First-principles data

1. YHfFe2CGe2 (Cm): r2SCAN mean distance from the Hf site to its 2 nearest neighbours 2.408 Å